Calculations on hexagonal W2SeTe3 (P-6m2) (P3m1 order with 0% unlike pairs) with LDA (remark: doubtful: it includes the strain energy of another functional's geometry) yield an energy relative to the P3m1 order with 7% unlike pairs of 2.396 meV/atom.